DFT results

## orthorhombic Mn2Ba2SbAsF2 [Pmma, #51]
r2SCAN results
computed energy band gap: 1.2 eV

## delafossite InCuO2
HSE06 results
computed energy band gap: 1.7 eV